DFT results

Be2Li2GeS (space group No. 99), neutral S vacancy (V_S), 24-atom host supercell, chemical potentials taken from the elemental phases by PBE+D3(BJ) (remark: doubtful: it includes the strain energy of another functional's geometry) → formation enthalpy 3.69 eV